* SnSi7C8 in C2, neutral C vacancy (site 3 of 4), 48-atom cell, from the pure elements: HSE06 (remark: doubtful: it includes the strain energy of another functional's geometry) E_f 5.0 eV
* β-Pt3Nb, manganese at the platinum position (site 1 of 4), 8.33% Mn substitution: r2SCAN DOS near EF (about ±0.4 eV) 0.484 states/eV per atom, spin polarization ratio near the Fermi energy -14.34 %, cell spin magnetic moment 3.35 μ_B, maximum local spin moment 3.879 μ_B
* NbZr2Hf2S10 in P-3m1, neutral vacancy on the hafnium sublattice, 45-atom cell, μi = μi(pure element): HSE06+D3(BJ) (remark: doubtful: it includes the strain energy of another functional's geometry) E_f 7.5 eV
* (001)-oriented Ir2ZrSi surface in Cmcm, 6.9 Å thick film: vdW-DF workfunction 3.8 eV
* Zn3Sr2O5 in Immm: r2SCAN V/N 13 Å³/atom
* Ti4Ag7Au in I4mm: PBEsol theoretical energy gap 0.0 eV
* Zn8Mg2Se2TeS7 in Pm: PBEsol CBM effective mass 0.15 m0
* CrO2 in Pnma, sulfur at the oxygen position (site 2 of 2), 6.25% S substitution: LAK DOS near EF (about ±0.4 eV) 0.326 states/eV per atom, spin polarization ratio near the Fermi energy 99.79 %, cell spin magnetic moment 16 μ_B, maximum local spin moment 2.438 μ_B
* (010)-oriented BiMnO4 surface in Cmmm, 13.5 Å thick film: PBEsol+DMFT maximum long-time d-shell magnetic moment in the paramagnetic phase 3.048 μ_B, max. instantaneous d moment 3.216 μ_B
* InZnF6 in R-3: PBEsol (remark: without LO-TO splitting) highest-frequency Γ mode without LO–TO splitting 537 cm-1
* (11-20)-oriented InIr2O6 surface in P-31m, 5.1 Å thick film: PBEsol magnetic moment 0.1 μB per atom
* RuTiSr2O6 in Fm-3m, barium at the strontium position, sublattice concentration 1/8: r2SCAN cell length a 7.852 Å, avg. dopant–NN distance (12 neighbors) 2.814 Å, volume change per atom 0.791 %
* (100)-oriented Ni3TlO6 surface in C2/m, 9.4 Å thick film: GAM workfunction 6.2 eV
* Ni2Cu5MnCa4As8 in I-42m: PET-OMat-S (machine-learned potential) bulk elastic modulus 74 GPa
* AlHgZn2Sr2 in P-6m2: PBEsol (remark: doubtful: the cell and its end members may not have kept one structure) mixing enthalpy with respect to P-6m2 Sr2Zn3Al and P-6m2 Sr2Hg3Al -5.497 meV per atom
* scheelite-type VScO4 in I41/a, zinc at the scandium position, sublattice concentration 1/10: BEEF-vdW (remark: doubtful) cell spin magnetic moment 0.007 μ_B, maximum local spin moment 0.000 μ_B
* MoRu3Ni4 in Cm, neutral B interstitial, 24-atom cell: HISS (remark: doubtful: the average over energy may be far from the value at the Fermi level itself, and can even change the other way) DOS near EF (about ±0.4 eV) 0.674 states/eV per atom
* Ir2USi2 in I4/mmm, hafnium at the uranium position, sublattice concentration 1/6: MS-B86bl DOS near EF (about ±0.4 eV) 0.914 states/eV per atom, spin polarization ratio near the Fermi energy 12.85 %, cell spin magnetic moment 2.202 μ_B, maximum local spin moment 1.874 μ_B
* PtLaAs in P63/mmc, silver at the platinum position, sublattice concentration 1/8: r2SCAN+D3(BJ) DOS near EF (about ±0.4 eV) 0.438 states/eV per atom
* CrSeBr in P3m1, two-dimensional crystal, 2-layer: rMS-RPBEl (remark: doubtful) electron affinity χ 3.9 eV
* Ag5Pt3 in R-3m, neutral interstitial hydrogen atom, 32-atom supercell: WC DOS near EF (about ±0.4 eV) 0.402 states/eV per atom
* CuSr2 in I4/mmm: r2SCAN theoretical energy gap 0.0 eV
* TiIr2 in Cmmm, (100) surface, 7.7 Å film: r2SCAN theoretical energy gap 0.0 eV
* (11-20)-oriented AlAgCo2 surface in P-6m2, 8.0 Å thick film: r2SCAN DOS near EF (about ±0.2 eV) 0.577 states/eV per atom, spin polarization ratio near the Fermi energy -30.53 %, maximum local spin moment 1.874 μ_B
* Bi2Ni2HfMg in Fdd2: MN12-SX theoretical widest gap in the density of states around EF 0.351 eV, theoretical E_gap (HOMO-LUMO) 0.351 eV
* CdAgKS2 in P2/c: r2SCAN cell length a 7.143 Å, cell parameter along the b axis 5.520 Å, lattice parameter c 6.936 Å
* Mn2YGe2 in I4/mmm, neutral vacancy on the yttrium sublattice, 25-atom cell, μi = μi(pure element): LDA (remark: doubtful: it includes the strain energy of another functional's geometry) E_f 4.4 eV
* Al5Ga5CdO16 in Cm, neutral vacancy on the oxygen sublattice (site 12 of 12), 27-atom supercell: TPSSh theoretical widest gap in the density of states around EF 2.812 eV, theoretical E_gap (HOMO-LUMO) 2.812 eV
* CoSb2O3Br2 in P-1, two-dimensional crystal, 2-layer: HISS (remark: not the ground state) ionization energy 7.3 eV
* Al3N2As in P63mc, zinc at the aluminum position (next to 4 N), sublattice concentration 1/24: r2SCAN+SOC DOS near EF (about ±0.4 eV) 0.071 states/eV per atom
* (101)-oriented ordered Ta0.1Nb0.9 surface in P4/mmm, 6.4 Å thick film: PBEsol theoretical energy gap 0.0 eV
* Hf2ZnN in R-3m: PBEsol E_form -1.0 eV/atom